| formula | system | functional | remark | QCC C_Q for Zn-67 [MHz] |
|---|---|---|---|---|
| melt-quenched amorphous InGaZnO4 (quench rate 270 K/ps) | Zn atom (bonded to 4 O; 3.81 Å from the defect) at an O vacancy holding two H (charge +2; as one H on metal and a hydroxyl; the missing O was bonded to 1 In, 1 Ga and 2 Zn; nearest metals Ga at 1.8 Å, In at 2.1 Å, Zn at 2.4 Å, Zn at 2.5 Å and In at 3.5 Å) | HSE06 on r2SCAN geometries | such values missed their lab check; a learned potential made the glass | 26.6 |